DFT results

alpha-quartz SiO2, defect pair of a copper interstitial defect and aluminum substituting for silicon, charge -1, spin 1/2, about C2 symmetry, nucleus: Cu with 2 O at 2.07 Å and 1 Si at 2.30 Å, part of the defect and with the most spin / PBEsol on HSE06 geometries (remark: this charge is never the stable one) / site spin magnetisation (Voronoi-cell integration) 0.328 electrons
Si-I, native silicon interstitial, charge -1, spin 1/2, about C2v symmetry, nucleus: Si with 4 Si at 2.35 to 2.37 Å, 2.95 Å from the atom with the most spin, mean of 4 alike / r2SCAN on HSE06 geometries (remark: probably depends on the cell's size; sensitive to the k-mesh) / site spin magnetisation (Voronoi-cell integration) 0.030 electrons
monoclinic HfO2, defect pair of an oxygen vacancy and titanium substituting for hafnium, charge -1, spin 1/2, on the O site with 3 Hf at a mean 2.08 Å, about C1 symmetry, nucleus: Hf with 6 O at 2.03 to 2.28 Å, 3.79 Å from the atom with the most spin / PBEsol on HSE06 geometries / site spin magnetisation (Voronoi-cell integration) -0.043 electrons
hafnon (HfSiO4), nitrogen substituting for oxygen, charge +2, spin 1/2, about C1 symmetry, nucleus: Hf with 7 O at 2.01 to 2.46 Å and 1 N at 2.19 Å, 2.19 Å from the atom with the most spin / r2SCAN on HSE06 geometries (remark: a lower, rearranged state exists) / site spin magnetisation (Voronoi-cell integration) -0.008 electrons
c-BN, nitrogen vacancy, charge 0, spin 1/2, about D2d symmetry, nucleus: B with 3 N at 1.53 to 1.60 Å, with the most spin, mean of 4 alike / HSE06 / site spin magnetisation (Voronoi-cell integration) 0.189 electrons / PAW-sphere s spin population of the atom 0.025 electrons / net p-electron spin within the atom's projector augmented-wave sphere 0.091 electrons
4H-SiC, boron interstitial defect, 4H polytype, charge +2, spin 1/2, about C3v symmetry, nucleus: Si with 4 C at 1.87 to 2.02 Å, 3.67 Å from the atom with the most spin, mean of 3 alike / r2SCAN on HSE06 geometries / site spin magnetisation (Voronoi-cell integration) 0.019 electrons
β-Si3N4, phosphorus substituting for silicon, charge 0, spin 1/2, about C1 symmetry, nucleus: Si with 4 N at 1.73 Å, 4.9 Å from the atom with the most spin / HSE06 (remark: this charge is never the stable one) / site spin magnetisation (Voronoi-cell integration) 0.010 electrons / PAW-sphere s spin population of the atom 0.004 electrons / net p-electron spin within the atom's projector augmented-wave sphere 0.005 electrons / atomic d spin population ρ_d (PAW sphere) 0.001 electrons
Si2N2O (space group Cmc21), vacancy of O next to a vacancy of O, charge -1, spin 1/2, about Cs symmetry, nucleus: Si with 3 N at 1.76 to 1.83 Å and 1 Si at 2.44 Å, with the most spin, mean of 2 alike / PBEsol on HSE06 geometries / site spin magnetisation (Voronoi-cell integration) 0.162 electrons